Computed values

* LaGaSe2 [Cmcm], (110) surface, 8.2 Å film: DFT-r2SCAN density of states within about 0.2 eV of the Fermi level 0.169 states/eV per atom
* Ru2CuAl3, (010) film, about 12 Å thick ({110} on the underlying cubic axes), with Co for the outermost Ru: rMS-RPBEl density of states within about 0.2 eV of the Fermi level 0.398 states/eV per atom, spin polarisation near the Fermi level -19.82 %, largest spin moment on one atom 1.125 μB
* SrAgAl2Si [Imm2, no. 44], (0 1 0) surface plane, 6.6 Å thick film: DFT-PBEsol density of states within about 0.2 eV of the Fermi level 0.421 states/eV per atom
* Zr3FeN [Cmcm, no. 63], (1 1 0) surface plane, 9.3 Å thick film: DFT-HSE06 density of states within about 0.2 eV of the Fermi level 0.574 states/eV per atom
* NaCd4As3 [R-3m, no. 166]: DFT-r2SCAN density of states within about 0.2 eV of the Fermi level 0.023 states/eV per atom
* ordered ZrS0.5Se0.5Te [Pm, no. 6]: r2SCAN+rVV10+SOC density of states within about 0.2 eV of the Fermi level 0.150 states/eV per atom
* IrPt2 [P-3m1, no. 164], (10-10) surface plane, 21.5 Å thick film: DFT-HSE06 density of states within about 0.2 eV of the Fermi level 0.988 states/eV per atom
* In2GaTe2Se [Imm2, no. 44], (1 0 0) surface plane, 6.3 Å thick film: DFT-PBEsol density of states within about 0.2 eV of the Fermi level 0.500 states/eV per atom
* K2NiF4-type potassium tetrafluorocobaltate(II) [I4/mmm, no. 139], (0 0 1) surface plane, 6.5 Å thick film: MS-B86bl density of states within about 0.2 eV of the Fermi level 0.577 states/eV per atom, spin polarisation near the Fermi level -100 %, largest spin moment on one atom 2.730 μB
* RuAl8 [I4/mmm]: DFT-HSE06 density of states within about 0.2 eV of the Fermi level 0.370 states/eV per atom
* LiRuO3 [Pnma, no. 62], (1 0 0) surface plane, 10.3 Å thick film: DFT-HSE06 density of states within about 0.2 eV of the Fermi level 0.337 states/eV per atom
* Ir2Ni5Ga [Fmmm]: HSE12s density of states within about 0.2 eV of the Fermi level 0.706 states/eV per atom